First-principles data

CdCs2F4 (I4/mmm, no. 139) by DFT-HSE06 => ρ 4.982 g/cm³, mean nearest-neighbour distance 2.456 angstrom, length of lattice vector a 4.522 angstrom, cell length c 14.80 angstrom, mean distance between the cadmium site and the 6 closest atoms 2.246 angstrom
SnCd2S2Te (I4/mmm, no. 139) by DFT-r2SCAN => ρ 6.007 g/cm³, mean nearest-neighbour distance 2.674 angstrom, length of lattice vector a 4.210 angstrom, cell length c 16.70 angstrom, mean distance between the cadmium site and the 6 closest atoms 2.904 angstrom
BiIn3Au2Ni10 (Pmmm, no. 47) by DFT-r2SCAN => ρ 11.48 g/cm³, mean nearest-neighbour distance 2.652 angstrom, length of lattice vector a 5.487 angstrom, unit cell dimension b 5.593 angstrom, cell length c 7.235 angstrom, mean distance between the nickel site and the 12 closest atoms 2.701 angstrom
CaLaY2Te4 (Imma), Imma order with 46% unlike pairs by DFT-r2SCAN => ρ 5.778 g/cm³, mean nearest-neighbour distance 3.112 angstrom, length of lattice vector a 8.891 angstrom, unit cell dimension b 8.906 angstrom, cell length c 12.59 angstrom
Bi2Te3 (C2/m, no. 12) by r²SCAN+D3(BJ) => ρ 7.461 g/cm³, mean nearest-neighbour distance 3.096 angstrom, length of lattice vector a 7.574 angstrom, unit cell dimension b 4.374 angstrom, cell length c 10.76 angstrom, lattice angle β of the conventional cell 90.01 degrees [lab value: Bi2Te3 (tellurobismuthite, R-3m): density = 7.74 g/cm³]
PbAl8 (I4/mmm, no. 139) by DFT-r2SCAN => ρ 4.369 g/cm³, mean nearest-neighbour distance 2.786 angstrom
MgHg2Cd2Te5 (R3m) by DFT-r2SCAN => ρ 6.097 g/cm³, mean nearest-neighbour distance 2.829 angstrom, length of lattice vector a 4.639 angstrom, cell length c 113.0 angstrom, mean distance between the cadmium site and the 4 closest atoms 2.840 angstrom
PdLaSb2 (P4/nmm, no. 129) by DFT-PBEsol => ρ 8.169 g/cm³, mean nearest-neighbour distance 2.960 angstrom, length of lattice vector a 4.476 angstrom, cell length c 9.920 angstrom, mean distance between the lanthanum site and the 12 closest atoms 3.331 angstrom
CoCrTa2 (P4/mmm, no. 123) by DFT-r2SCAN => ρ 13.75 g/cm³, mean nearest-neighbour distance 2.645 angstrom, length of lattice vector a 3.082 angstrom, cell length c 6.011 angstrom, mean distance between the cobalt site and the 8 closest atoms 2.652 angstrom
ZnLiBN2 (I-4m2, no. 119) by DFT-HSE06 => ρ 3.050 g/cm³, mean nearest-neighbour distance 1.620 angstrom, length of lattice vector a 3.666 angstrom, cell length c 9.003 angstrom, mean distance between the zinc site and the 4 closest atoms 2.050 angstrom
CdLaPTe (R-3m, no. 166) by DFT-r2SCAN => ρ 5.469 g/cm³, mean nearest-neighbour distance 2.893 angstrom, length of lattice vector a 4.467 angstrom, cell length c 43.22 angstrom, mean distance between the tellurium site and the 4 closest atoms 3.415 angstrom
C6H10Cl4N4Ni (P-1, no. 2) by r²SCAN+D3(BJ) => ρ 1.890 g/cm³, mean nearest-neighbour distance 1.271 angstrom, length of lattice vector a 6.793 angstrom, unit cell dimension b 7.024 angstrom, cell length c 7.059 angstrom, mean distance between the nickel site and the 4 closest atoms 2.187 angstrom
UAuP2 (I4/mmm) by DFT-PBEsol => ρ 12.14 g/cm³, mean nearest-neighbour distance 2.734 angstrom, length of lattice vector a 3.876 angstrom, cell length c 18.10 angstrom, mean distance between the gold site and the 8 closest atoms 2.759 angstrom
In3Au8Ag (R3m, no. 160) by DFT-r2SCAN => ρ 13.90 g/cm³, mean nearest-neighbour distance 2.863 angstrom, length of lattice vector a 5.522 angstrom, cell length c 27.52 angstrom, mean radius of the first coordination shell around the gold site 2.899 angstrom
Mn2RuGaN (P4/mmm) by DFT-r2SCAN => ρ 7.866 g/cm³, mean nearest-neighbour distance 2.135 angstrom, length of lattice vector a 3.918 angstrom, cell length c 4.053 angstrom, mean distance between the ruthenium site and the 2 closest atoms 2.026 angstrom
Pb2ZnBeAs4 (P1, no. 1) by DFT-r2SCAN => ρ 6.542 g/cm³, mean nearest-neighbour distance 2.406 angstrom, length of lattice vector a 7.149 angstrom, unit cell dimension b 7.160 angstrom, cell length c 8.284 angstrom
Ge4S3Te (C2/c) by DFT-PBEsol => ρ 5.021 g/cm³, mean nearest-neighbour distance 2.549 angstrom, length of lattice vector a 7.689 angstrom, unit cell dimension b 16.03 angstrom, cell length c 6.707 angstrom, lattice angle β of the conventional cell 124.6 degrees
In3AuAg12 (P4/mmm, no. 123) by DFT-r2SCAN => ρ 10.52 g/cm³, mean nearest-neighbour distance 2.929 angstrom, length of lattice vector a 4.169 angstrom, cell length c 16.68 angstrom, mean distance between the gold site and the 12 closest atoms 2.916 angstrom
ordered ZnGe0.5Si0.5As2 (P1, no. 1) by DFT-r2SCAN => ρ 4.976 g/cm³, mean nearest-neighbour distance 2.377 angstrom, length of lattice vector a 6.868 angstrom, unit cell dimension b 6.878 angstrom, cell length c 7.959 angstrom, mean distance between the zinc site and the 4 closest atoms 2.431 angstrom
Cu4IrMo (F-43m, no. 216) by DFT-r2SCAN => ρ 12.20 g/cm³, mean nearest-neighbour distance 2.488 angstrom, length of lattice vector a 6.660 angstrom, mean distance between the molybdenum site and the 16 closest atoms 2.792 angstrom
GaScAg4B2S8 (C2, no. 5) by DFT-HSE06 => ρ 4.390 g/cm³, mean nearest-neighbour distance 2.140 angstrom, length of lattice vector a 7.892 angstrom, unit cell dimension b 9.989 angstrom, cell length c 7.909 angstrom, lattice angle β of the conventional cell 90.31 degrees
Cu2Rh (Cmcm, no. 63) by DFT-r2SCAN => ρ 10.27 g/cm³, mean nearest-neighbour distance 2.564 angstrom, length of lattice vector a 7.836 angstrom, unit cell dimension b 4.435 angstrom, cell length c 4.281 angstrom, mean distance between the rhodium site and the 12 closest atoms 2.601 angstrom
ordered Ba0.5Sr0.5Ga2O4 (P1, no. 1) by DFT-PBEsol => ρ 5.005 g/cm³, mean nearest-neighbour distance 1.943 angstrom, length of lattice vector a 5.251 angstrom, unit cell dimension b 5.281 angstrom, cell length c 8.667 angstrom, mean distance between the gallium site and the 4 closest atoms 1.848 angstrom
ReHfSnS6 (P3m1, no. 156) by r²SCAN+rVV10 => ρ 5.742 g/cm³, mean nearest-neighbour distance 2.514 angstrom, length of lattice vector a 3.604 angstrom, cell length c 17.37 angstrom, mean distance between the rhenium site and the 6 closest atoms 2.454 angstrom